{"compound": "wurtzite AlN", "system": "complex formed by Ca substituting for Al and the H interstitial, charge +1, spin 1/2, about C1 symmetry, nucleus: Al with 4 N at 1.85 to 1.94 Å, 1.94 Å from the atom with the most spin", "method": "HSE06", "remark": "the isotropic part lacks core polarization", "isotropic ²⁷Al hyperfine coupling a [MHz]": -22.1, "axial ²⁷Al hyperfine coupling b (A∥ = a + 2b) [MHz]": 1.08}
{"compound": "corundum (Al2O3)", "system": "complex formed by F substituting for O and Mg substituting for Al, charge +1, spin 1/2, about C1 symmetry, nucleus: Al with 6 O at 1.85 to 1.95 Å, 1.94 Å from the atom with the most spin", "method": "PBEsol on HSE06 geometries", "remark": "HSE06, which gave the structure, may spread the hole too far; the isotropic part lacks core polarization", "isotropic ²⁷Al hyperfine coupling a [MHz]": -10.5, "axial ²⁷Al hyperfine coupling b (A∥ = a + 2b) [MHz]": 0.46}